Simulation summary

crystal; symmetry; case; functional; remark; result
Co at the Σ5 (001) twist boundary in face-centred cubic Cu; -; area per solute atom of 0.64 nm²; r2SCAN; only its sign was checked against measurements; "Rice-Wang change in the work of separation per solute atom (negative if embrittling) (solute at its most stable site on either fracture surface) 0.09 eV; change in the work of separation per area (solute at its most stable site on either fracture surface) 0.02 J/m²"
ion-pair production in the gas phase (e + CH2I → CHI⁺ + H⁻ + e); -; -; ωB97M-V//ωB97X-D3(BJ); not checked against measurements; thermochemical threshold energy at 0 K 12.29 eV
the aqueous cleavage of the Si-O bond of Si(OSiH3)2(OH)-OH (a cluster model of SiO2) by H3PO4; -; 3 further explicit waters, etchant at 1 mol/L, associative path; ωB97M-V/SMD//B3LYP-D4; this method missed its lab check; "Gibbs energy of the reactant complex relative to the separated reactants (25 °C) 17.3 kJ/mol; Gibbs energy of the first transition state relative to the separated reactants (Si-O forms, 25 °C) 51.1 kJ/mol; Gibbs energy of the first intermediate relative to the separated reactants (adduct, 25 °C) 46.1 kJ/mol; Gibbs energy of the second intermediate relative to the separated reactants (adduct, 25 °C) 58.7 kJ/mol; Gibbs energy of the third transition state relative to the separated reactants (Si-O breaks, 25 °C) 61.2 kJ/mol; Gibbs energy of the product complex relative to the separated reactants (25 °C) 24.5 kJ/mol"
two-atom system of uncharged Mo and W in free space; -; lowest state found, impact parameter b = 0, vs. E_cm; scalar-relativistic ωB97M-V; "not checked against measurements; lacks spin-orbit coupling, which matters here"; "distance of closest approach (at 1 eV) 1.672 Å; distance of closest approach (at 3 eV) 1.618 Å; distance of closest approach (at 10 eV) 1.507 Å; distance of closest approach (at 30 eV) 1.355 Å; distance of closest approach (at 100 eV) 1.145 Å"
ion-pair process [NbCl5]2(g) + e⁻ → NbCl5⁺(g) + NbCl5⁻(g) + e⁻; -; -; ωB97M-V//ωB97X-D3(BJ); not checked against measurements; thermochemical threshold energy at 0 K 7.39 eV
dissociative electron ionisation of an isolated BiO molecule into Bi⁺, neutral O and 2 outgoing electrons; -; -; r²SCAN-D4//ωB97X-D3(BJ); "not checked against measurements; an atom's spin-orbit lowering may be too small"; thermochemical threshold energy at 0 K 11.16 eV
amorphous InGaZnO4; -; In atom (bonded to 5 O at 2.04 to 2.32 Å), defect-free, quenched sample 1; HSE06 on r²SCAN geometries; "such values missed their lab check, which had only other elements; a learned potential made the glass"; quadrupole coupling C_Q of ¹¹⁵In 282 MHz
ion-pair production in the gas phase (e + WO2(OH) → WO2⁺ + OH⁻ + e); -; -; PBE0-D3(BJ)//ωB97X-D3(BJ); not checked against measurements; thermochemical threshold energy at 0 K 12.41 eV
c-BAs; -; missing boron atom complexed with a missing arsenic atom (v_B–v_As), most favourable atomic arrangement for each defect charge; HSE06; not checked against measurements; "lowest principal value of the elastic dipole (positive if it expands the crystal) (charge +1, Fermi level at the valence band top) -0.1 eV; middle principal value of the elastic dipole (positive if it expands the crystal) (charge +1, Fermi level at the valence band top) -0.1 eV; highest principal value of the elastic dipole (positive if it expands the crystal) (charge +1, Fermi level at the valence band top) 4.1 eV"
the reaction SiF2* → SiF* + F* on Si-terminated C54-TiSi2(111); -; -; harmonic transition-state theory on RPBE//rev-vdW-DF2; the surface itself rearranges; "log10 of the forward rate constant in s⁻¹ (200 °C) 0.6; log10 of the forward rate constant in s⁻¹ (300 °C) 2.6; log10 of the forward rate constant in s⁻¹ (400 °C) 4.0; log10 of the backward rate constant in s⁻¹ (300 °C, per site at unit coverages) 6.5; log10 of the reaction probability per collision from the gas (300 °C) -3.9"
polar orthorhombic (Pca21) HfO2; -; (011) film at +1% biaxial strain, uniform polarization reversal with the polar and spacer layers swapping roles; r²SCAN+rVV10; -; "volume per cation site (at the transition state) 33.62 Å³; calculated band gap (at the transition state) 5.2 eV"
hydroxylated m-ZrO2(-111) with 4.5 bridging OH/nm²; -; "reaction [C6H6N]* + MoCl5 → Cl* + [C6H6N]MoCl4* at a full inhibitor layer of aniline (bound by aniline + OH* → C6H6N* + H2O; 2.3 per nm²), lateral cell area: 1.33 nm²"; optB88-vdW//r²SCAN+rVV10; "not checked against measurements; in the adsorbed product the ligand only bridges to the surface"; reaction energy (from the separated reactants to the adsorbed products) -1.90 eV
amorphous In-Ga-Zn oxide (In:Ga:Zn = 2:1:2); -; O atom (neighbours Zn at 1.89 Å (which has 4 O), Zn at 2.00 Å (4 O), In at 2.06 Å (6 O), Zn at 2.22 Å (5 O)), defect-free, quenched sample 4, rearranged to a lower form, 1 eV broadening, energy scale calibrated to ZnO's measured peak; r²SCAN with a full core hole; "such values missed their lab check; a learned potential made the glass"; "onset of the O K-edge absorption (where the cross-section reaches 0.25 Mb) 531.84 eV; centroid of the O K-edge absorption (over 528 to 548 eV) 538.45 eV; peak energy of the O K-edge absorption (1st of 2 peaks) 534.4 eV; peak energy of the O K-edge absorption (2nd of 2 peaks) 540.3 eV"
the 180° domain wall on (21-30) in wurtzite Zn0.500Mg0.500O; -; an IDB* with a kink every 2½ cells, whose step moves those kinks, one random arrangement of 216 sites; r²SCAN on r²SCAN+rVV10 geometries; not checked against measurements; wall energy 166 mJ/m²
non-crystalline Al2O3 carrying 7.2 fluorine atoms per nm² of surface; -; "surface Al atom (bonded to F and 3 O, and to F of the adsorbate; 3.5 Å below the adsorbate-free surface's top heavy atom) beside reacted MoF6 (turned into F6MoO (with O from the slab, on Al)), coverage 0.90 × 10¹⁴ cm⁻²"; r²SCAN ΔSCF on r²SCAN+rVV10 geometries; "its lab check passed, but had no case like this; one small patch, and a learned potential made the glass; the surface is metastable, as it has a lower form; other products may be lower"; "core-level Al 2p3/2 binding-energy shift (relative to the substrate's own line) 0.31 eV; initial-state part of the Al 2p3/2 shift (relative to the substrate's own line) 0.12 eV; final-state (screening) part of the Al 2p3/2 shift (relative to the substrate's own line) 0.19 eV"
SiC; #186; B dopant on the Si sublattice at the C core of the 30° Shockley partial on the basal plane, 4H polytype, Burgers vector 1/3⟨1-100⟩, line along ⟨11-20⟩, glide plane (0001), core structure: glide set, with its core atoms paired along the line, one defect per 12.3 Å of line; r2SCAN; -; "distance from B to its nearest atom (in the bulk, charge -1) 1.76 Å; Löwdin charge of B (in the bulk, charge -1) 0.10 e"
Ti-site-substituted SrTiO3 in the perovskite structure (2 Hf per 8 f.u.); -; single quasirandom configuration, fully relaxed at zero pressure; PBEsol; not checked against measurements; energy relative to 0.75 perovskite SrTiO3 + 0.25 perovskite SrHfO3 53.6 meV per formula unit
gaseous Rh(MeCp); -; -; ωB97M-V//ωB97X-D3(BJ); the singlet is spin-contaminated, so the true gap may be twice this; energy of the singlet relative to the triplet 26.9 kJ/mol
wurtzite Ga0.75Sc0.25N with In on 16.7% of the cation sites; -; stress-free, one quasi-random Ga28Sc12In8N48 cell, lowest unconstrained path found for polarization reversal in 48 formula units; HSE06 on r²SCAN+rVV10 geometries; -; calculated band gap (at the transition state) 2.8 eV
breaking of the Si–N bond of Si(NH2)2-NH by a water molecule with the aid of H3PO4 in aqueous medium (silicon nitride modeled as the ring cluster Si(NH2)2NH(SiH2NH)2); -; associative pathway, 3 additional explicit waters, etchant concentration 1 mol/L; B3LYP-D4/C-PCM; "this method missed its lab check; another path, with a much lower barrier, may be taken instead; ωB97M-V's Si-N barriers are far below those from measured etch rates"; Gibbs energy rise at 25 °C (between the two points that set ωB97M-V's barrier) 48.2 kJ/mol
reaction Ti(NH2)(Cp)* → Ti(NH2)* + (Cp)* on N/Ti-terminated TiN(100); -; -; rev-vdW-DF2; -; "Ti-C distance in the transition state (breaking bond) 3.25 Å; magnitude of the transition state's imaginary frequency (rigid slab) 69 cm-1; net Bader charge on the adsorbate in the transition state -0.23 e; zero-point correction to the forward barrier -0.08 eV"
gaseous TiCl3(NC4H8)⁻; -; doublet, anion of: trichloro(pyrrolidino)titanium; ωB97X-D3(BJ); -; zero-point energy 3.339 eV
Al2=O• dangling bond near the a-Al2O3/1L MoS2 interface; -; 1.7 Å into the amorphous Al2O3 from interface 1, Fermi level at the VBM of monolayer MoS2, against H2 molecules; HSE06+D3(BJ); "one site in one model; not checked against measurements"; "formation energy from the H-passivated site (charge 0) 3.30 eV; formation energy from the H-passivated site (charge -1) 3.44 eV"
a-InGaZnO (In:Ga:Zn = 1:2:1); -; Ga atom (bonded to 4 O at 1.82 to 1.95 Å), quenched, defect-free, sample ID 3; HSE06 on r²SCAN geometries; "such values missed their lab check; a learned potential made the glass"; quadrupole coupling C_Q of ⁷¹Ga 22.5 MHz